| formula | case | theory | remark | result |
|---|---|---|---|---|
| the gas-phase reaction CH3C(CH3)NCHCH2 → CH3C(CH3)NH + C2H2 | - | CCSD(T)//PBE0-D3(BJ) | not checked against measurements | ΔH_r(T = 298 K) 137.7 kJ/mol |
| the gas-phase protolysis WH2Cl4 + H2 → WH3Cl3 + HCl | - | CCSD(T)//ωB97X-D3(BJ) | the same calculation in ωB97M-V missed its lab check on transition metals' reaction enthalpies | ΔH_r(T = 298 K) 27.1 kJ/mol |
| gas-phase HCHO addition to MoO2(acac)2 forming Mo(HCOO)(acac)2(OH) | acac: acetylacetonate | PW6B95-D3(BJ)//ωB97X-D3(BJ) | not checked against measurements | ΔH_r(T = 298 K) -102.0 kJ/mol |
| the gas-phase ligand exchange MoH3Cl2 + AlH3 → MoH4Cl + AlH2Cl | - | PBE0-D3(BJ)//ωB97X-D3(BJ) | not checked against measurements | ΔH_r(T = 298 K) -7.7 kJ/mol |
| reaction of MoI4 with Si2H6 to form Mo(SiH3)I3 and SiH3I in the gas phase | - | CCSD(T)//ωB97X-D3(BJ) | not checked against measurements | ΔH_r(T = 298 K) 23.1 kJ/mol |
| protolytic elimination of HI from HfI4 + HBr to form HfBrI3 in the gas phase | - | r²SCAN-D4//ωB97X-D3(BJ) | the same calculation in ωB97M-V missed its lab check on transition metals' reaction enthalpies | ΔH_r(T = 298 K) -15.3 kJ/mol |
| homogeneous gas-phase conversion of IrCl(CO)3 to Ir(N(CH3)2)(CO)3 by ligand exchange with Al(N(CH3)2)3 releasing Al(N(CH3)2)2Cl | - | PW6B95-D3(BJ)//ωB97X-D3(BJ) | not checked against measurements | ΔH_r(T = 298 K) 13.1 kJ/mol |
| protolytic elimination of H2 from GeH2(OCH3)2 + CH3OH to form GeH(OCH3)3 in the gas phase | - | CCSD(T)//ωB97X-D3(BJ) | - | ΔH_r(T = 298 K) -41.4 kJ/mol |
| the gas-phase abstraction Hf(N(CH3)2)4 + OH → Hf(CH3NCH2)(N(CH3)2)3 + H2O | - | PW6B95-D3(BJ)//ωB97X-D3(BJ) | the same calculation in ωB97M-V missed its lab check on transition metals' reaction enthalpies | ΔH_r(T = 298 K) -121.5 kJ/mol |
| the gas-phase protolysis MoH2(EtCp)2 + HI → MoH(EtCp)2I + H2 | - | ωB97M-V//ωB97X-D3(BJ) | this method missed its lab check on transition metals' reaction enthalpies | ΔH_r(T = 298 K) -80.4 kJ/mol; Δ_rG(100 °C, 1 bar) -67.3 kJ/mol; Δ_rG(200 °C, 1 bar) -63.7 kJ/mol; Δ_rG(300 °C, 1 bar) -60.3 kJ/mol; Δ_rG(400 °C, 1 bar) -57.0 kJ/mol |
| gas-phase oxidative addition Ru(chd)(CO)2 + GeH4 → RuH(GeH3)(chd)(CO)2 | chd: 1,3-cyclohexadiene | PBE0-D3(BJ)//ωB97X-D3(BJ) | the same calculation in ωB97M-V missed its lab check on transition metals' reaction enthalpies; a species has a lower, rearranged form | ΔH_r(T = 298 K) -108.6 kJ/mol |
| bimolecular gas-phase exchange WO2Cl2 + SiF4 → WO2ClF + SiClF3 | - | r²SCAN-D4//ωB97X-D3(BJ) | not checked against measurements | ΔH_r(T = 298 K) 51.2 kJ/mol |
| vapor-phase conversion of Hf(CH3O)4 and NH2 into Hf(CH3O)3(HCHO) and NH3 by an abstraction mechanism | - | PW6B95-D3(BJ)//ωB97X-D3(BJ) | the same calculation in ωB97M-V missed its lab check on transition metals' reaction enthalpies | ΔH_r(T = 298 K) -56.7 kJ/mol |
| oxidative addition of CH4 to Rh(hfac)(CO)2 in the gas phase, giving RhH(hfac)(CH3)(CO)2 | hfac: hexafluoroacetylacetonate | r²SCAN-D4//ωB97X-D3(BJ) | the same calculation in ωB97M-V missed its lab check on transition metals' reaction enthalpies | ΔH_r(T = 298 K) 89.4 kJ/mol |
| the gas-phase protolysis TiBr4 + CH3SH → Ti(CH3S)Br3 + HBr | - | PW6B95-D3(BJ)//ωB97X-D3(BJ) | the same calculation in ωB97M-V missed its lab check on transition metals' reaction enthalpies | ΔH_r(T = 298 K) 42.4 kJ/mol |
| the gas-phase abstraction Ir(Me-amd)(CO)2 + H → Ir(CH3NC(CH3)NCH2)(CO)2 + H2 | Me-amd: N,N'-dimethylacetamidinate | ωB97M-V//ωB97X-D3(BJ) | this method missed its lab check on transition metals' reaction enthalpies | ΔH_r(T = 298 K) -66.0 kJ/mol; Δ_rG(100 °C, 1 bar) -67.3 kJ/mol; Δ_rG(200 °C, 1 bar) -68.6 kJ/mol; Δ_rG(300 °C, 1 bar) -70.1 kJ/mol; Δ_rG(400 °C, 1 bar) -71.8 kJ/mol |
| protolytic elimination of CH4 from SiCl(CH3)3 + HBr to form SiBrCl(CH3)2 in the gas phase | - | r²SCAN-D4//ωB97X-D3(BJ) | - | ΔH_r(T = 298 K) -97.2 kJ/mol |
| bimolecular gas-phase exchange GaH2(C2H5) + AlH3 → GaH3 + AlH2(C2H5) | - | ωB97M-V//ωB97X-D3(BJ) | not checked against measurements | ΔH_r(T = 298 K) -8.7 kJ/mol; Δ_rG(100 °C, 1 bar) -9.5 kJ/mol; Δ_rG(200 °C, 1 bar) -9.7 kJ/mol; Δ_rG(300 °C, 1 bar) -9.9 kJ/mol; Δ_rG(400 °C, 1 bar) -10.0 kJ/mol |
| the gas-phase oxidative addition CoCl2 + SiH2Cl2 → Co(SiH2Cl)Cl3 | - | PW6B95-D3(BJ)//ωB97X-D3(BJ) | the same calculation in ωB97M-V missed its lab check on transition metals' reaction enthalpies; a species has a lower, rearranged form; a species is a high-lying sextet, not what would really form | ΔH_r(T = 298 K) 257.5 kJ/mol |
| the gas-phase abstraction NbH3Cp2 + CH3 → NbH2Cp2 + CH4 | - | PW6B95-D3(BJ)//ωB97X-D3(BJ) | the same calculation in ωB97M-V missed its lab check on transition metals' reaction enthalpies | ΔH_r(T = 298 K) -185.8 kJ/mol |
| protolytic elimination of HCl from Hf(NH2)2Cl2 + NH3 to form Hf(NH2)3Cl in the gas phase | - | ωB97M-V//ωB97X-D3(BJ) | this method missed its lab check on transition metals' reaction enthalpies | ΔH_r(T = 298 K) 91.2 kJ/mol; Δ_rG(100 °C, 1 bar) 93.9 kJ/mol; Δ_rG(200 °C, 1 bar) 93.9 kJ/mol; Δ_rG(300 °C, 1 bar) 93.6 kJ/mol; Δ_rG(400 °C, 1 bar) 93.0 kJ/mol |
| bimolecular gas-phase exchange MoH2Cl2 + AlH3 → MoH3Cl + AlH2Cl | - | PW6B95-D3(BJ)//ωB97X-D3(BJ) | not checked against measurements | ΔH_r(T = 298 K) -9.0 kJ/mol |
| the gas-phase protolysis Al(CH3)2(OH) + H2O → Al(CH3)(OH)2 + CH4 | - | PBE0-D3(BJ)//ωB97X-D3(BJ) | - | ΔH_r(T = 298 K) -134.7 kJ/mol |
| the gas-phase abstraction W(CH3)6 + Cl → W(CH2)(CH3)5 + HCl | - | PW6B95-D3(BJ)//ωB97X-D3(BJ) | the same calculation in ωB97M-V missed its lab check on transition metals' reaction enthalpies; a species has a lower, rearranged form | ΔH_r(T = 298 K) -28.2 kJ/mol |